## MgZn$_{2}$O$_{3}$ in Imm2, at 15 gigapascals
vdW-DF-cx results
electron effective mass m*: 0.25 m_e

## BaSrHf2O6 in Imm2, at 20 GPa
DFT-LDA results
electron effective mass m*: 0.56 m_e

## Hf$_{2}$ZrTiO$_{8}$ in Cmm2, -2% strain applied along the [100] axis
MS2 results
remark: doubtful
electron effective mass m*: 1.56 m_e

## ScBi2FeO6 in R3, +2% biaxial strain in the (0001) plane, other dimensions held
GGA-PBEsol results
remark: not the ground state; doubtful
electron effective mass m*: 3.52 m_e